Simulation summary

Formula, System, Theory, Remark, ²⁹Si a_iso [MHz], Anisotropic ²⁹Si hyperfine constant b (A∥ = a + 2b) [MHz]
4H-carborundum, "vanadium substitutional on silicon, 4H polytype, charge -1, spin 1, on the quasi-cubic site of Si, about C3v symmetry, nucleus: Si with 4 C at 1.85 to 1.91 Å, 3.14 Å from the atom with the most spin, mean of 3 alike", HSE06 hybrid DFT, the isotropic part lacks core polarization, -14.1, -0.85